Computed values

compound	system	theory	remark	core-level Ru 3d5/2 binding energy (from the Fermi level, calibrated to one measured line) [eV]	core-level Ru 3d5/2 binding-energy shift (relative to the substrate's own line) [eV]	initial-state part of the Ru 3d5/2 shift (relative to the substrate's own line) [eV]	final-state (screening) part of the Ru 3d5/2 shift (relative to the substrate's own line) [eV]
(2×2)-O/Ru(0001) (0.25 ML, hcp hollow)	surface Ru atom (bonded to 9 Ru, and to C and Al of the adsorbate; 1.1 Å below the adsorbate-free surface's top heavy atom) beside intact adsorbed AlMe3, surface coverage 0.99 nm⁻²	r²SCAN ΔSCF on r²SCAN+rVV10 geometries	its lab check passed, but had no case like this; partly dissociated, with a bond stretched by over 18%; at best metastable, as a reacted form is lower	279.62	-0.37	-0.38	0.01